Simulation summary

Formula  Symmetry  Case  Functional  Remark  Result
TlSbTeO₆  P312  +2% biaxial strain in the (0001) plane  LMBJ  -  calculated Eg (direct) 2.535 eV
GaInSc₂N₄  Cmmm  -  PET-OMAD-S+D3(BJ) (machine-learned potential)  -  ΔHf -1.1 eV atom⁻¹
TiOs2Sn  Fm-3m  -  hybrid DFT (HSE06)  without LO-TO splitting  highest Γ-point phonon frequency 240 cm⁻¹
GaZnRbBr₆  P312  -  vdW-DF3-opt2  -  lowest q = 0 optical phonon frequency ν_opt (minus sign if imaginary) 44.45 cm⁻¹